Simulation summary

Calculations on the (101̄0) ZnCd₅Te₆ surface (#157) (d_slab = 13.6 Å) with DFT-HSE06 yield a mean distance to the nearest neighbour of 2.744 Å, a distance between the film's outermost nuclei of 11.99 Å and a shortest distance between two atoms of 2.632 Å.
Calculations on Fe replacing Rh (Fe(Rh)) (next to 6 Rh and 6 Ru) in NiRh₃Ru₄ (#187) (8.33% Fe doping) with DFT-PBEsol yield a density of states within about 0.4 eV of the Fermi level of 1.192 states/eV per atom, a spin polarisation near the Fermi level of 2.66 % and a largest spin moment on one atom of 2.267 μB.
With TASK, we obtain for a neutral Se vacancy (site 3 of 3) in Hf2Zr2S5Se3 (Pm) (24-atom cell) a net spin moment of the cell of 1.925 μB and a largest spin moment on one atom of 0.397 μB.
With DFT-HSE06, we obtain for the (110) surface of Ru2CoCuAl2 (P4/mmm) (4.1 Å film) a magnetic moment of 0.67 μB/atom.
With optB86b-vdW, we obtain for Ni replacing Li (Ni(Li)) (next to 4 Li and 4 Si) in MgLi₂Si (#216) (sublattice concentration 1/32) a theoretical gap between filled and empty levels of 0.000 eV.
Calculations on a neutral Ag-on-La antisite in CaLaAgSe3 (Cmcm) (36-atom cell, from the pure elements) with DFT-PBEsol (remark: doubtful: the cell's symmetry or starting geometry may have kept it from a lower structure) yield a formation energy of 6.39 eV.
With MS1, we obtain for a neutral Cu-on-Ga antisite defect (Cu(Ga)) in GaCuSi₂O₆ (#146) (40-atom cell, chemical potentials of the pure elements) (remark: doubtful: it includes the strain energy of another functional's geometry) a formation energy of 1.16 eV.
With DFT-PBEsol, we obtain for BiSn₃Sc₈ (#107) a formation energy of -0.63 eV/atom.
Calculations on VGaMgS₃Se (#8) with MACE-MPA-0 (machine-learned potential) yield an elastic Debye temperature of 239.1 K.
With SevenNet-0 (machine-learned potential), we obtain for AlGa₂BAs₄ (#160) (remark: without LO-TO splitting) a highest zone-center phonon of 524 cm-1.
With DFT-HSE06, we obtain for Cu₄RuNb (#216) a formation energy of 0.04 eV/atom.
With DFT-r2SCAN, we obtain for the (110) half-Heusler BiPdYb surface (d_slab = 7.0 Å) a work function of 3.87 eV.
With DFT (LDA), we obtain for ordered HgSe₀.₅S₀.₅ (#11) an electron effective mass of 0.34 m_e.
With DFT-PBEsol, we obtain for the (100) FeMnYGe₂ surface (#119) (d_slab = 5.8 Å) a magnetic moment of 0.80 μB/atom.
Calculations on a neutral Hg vacancy (V(Hg)) (site 1 of 7) in Hg₇Se₃Te₄ (#8) (42-atom cell, chemical potentials of the pure elements) with N12 (remark: doubtful: it includes the strain energy of another functional's geometry) yield a formation energy of 1.63 eV.
With DFT-r2SCAN, we obtain for BiAgNi₆ (#123) a transverse speed of sound in a polycrystal of 2.363 km/s and an elastic Debye temperature of 336.6 K.
Calculations on Au replacing Hg (Au(Hg)) in HgRbSbSe₃ (#14) (sublattice concentration 1/4) with SCAN (remark: doubtful: it includes the strain energy of another functional's geometry) yield a substitution energy of 0.95 eV.
With DFT-PBEsol, we obtain for the (112̄0) Ni₂Co₃Rh surface (#156) (d_slab = 7.6 Å) a magnetic moment of 1.21 μB/atom.
With PET-OMAD-S (machine-learned potential), we obtain for the (110) IrTaTi₂ surface (#123) (d_slab = 8.7 Å) a surface energy of 2.13 J/m2.
Calculations on a neutral O vacancy (site 9 of 10) in Li6CuB4O10 (P1) (42-atom cell) with DFT-PBEsol (remark: doubtful: the moment doesn't fit the electron count, so bands are partly filled on this k-mesh) yield a net spin moment of the cell of 0.692 μB and a largest spin moment on one atom of 0.268 μB.
Calculations on the (311) surface of Ni2B (Fm-3m) (8.7 Å film) with vdW-DF2 yield a density of states within about 0.2 eV of the Fermi level of 0.397 states/eV per atom.
With DFT-HSE06, we obtain for a thin film exposing the (010) face of TiSiO₄ (~9 Å thick, indexed on the ordered crystal's axes, outermost O replaced by S) an ionization potential of 7.13 eV.
Calculations on the (110) AlAuTa₂ surface (#99) (d_slab = 8.0 Å) with DFT-HSE06 yield a density of states within about 0.2 eV of the Fermi level of 0.483 states/eV per atom.
With r²SCAN+D3(BJ)-ATM, we obtain for Re replacing Au (Re(Au)) in Au₂Nb (#191) (8.33% Re doping) a density of states within about 0.4 eV of the Fermi level of 0.510 states/eV per atom.
With DFT-HSE06, we obtain for the (11-20) surface of Ta2NbVN4 (P-6m2) (5.8 Å film) (remark: doubtful) a largest spin moment on one atom of 1.750 μB.
With DFT (LDA), we obtain for a neutral Ag vacancy (site 6 of 7) in Ag14GaSn (Amm2) (32-atom cell, from the pure elements) (remark: doubtful: it includes the strain energy of another functional's geometry) a formation energy of 0.72 eV.
With DFT-r2SCAN, we obtain for SnGe3Si3C (Pm) an energy of mixing from Ge4Si3C and Sn4Si3C in the R3m structure of -19.20 meV/atom.
Calculations on CuV₄Te₈ (#216) with DFT-HSE06 yield a density of states within about 0.4 eV of the Fermi level of 0.225 states/eV per atom, a spin polarisation near the Fermi level of -24.87 % and a largest spin moment on one atom of 2.003 μB.
With PET-OMat-S (machine-learned potential), we obtain for Ni₅Co₃Ru₂ (#156) an elastic constant C44 of 78.93 GPa and a Poisson's ratio (Hill average) of 0.308.
With HISS, we obtain for a neutral O interstitial (Oᵢ) in Nb₂HfB₄ (#71) (35 atoms per supercell) a density of states within about 0.4 eV of the Fermi level of 0.146 states/eV per atom.
With HSE12s, we obtain for PtNbSi (#62) a density of states within about 0.4 eV of the Fermi level of 0.431 states/eV per atom.
Calculations on Ag replacing Pb (Ag(Pb)) (site 2 of 3) in TiPb₃O₅ (#4) (16.7% Ag doping) with DFT (LDA) yield a net spin moment of the cell of 1 μB and a largest spin moment on one atom of 0.362 μB.